Computed values

## orthorhombic tin magnesium oxide (Sn3MgO4) (Amm2), shear strain of +3% between the [010] and [100] directions
mTASK results
calculated band gap: 2.26 eV